## cadmium(II) sulfide (CdS) (F-43m), stretched along [100], otherwise unconstrained
r2SCAN results
remark: past the first instability in r2SCAN
shortest Cd–S bond length at peak stress among bonds present in the unstrained crystal: 2.87 Å
maximum Cd–S bond length at peak stress (bonds as defined in the unstrained crystal): 2.87 Å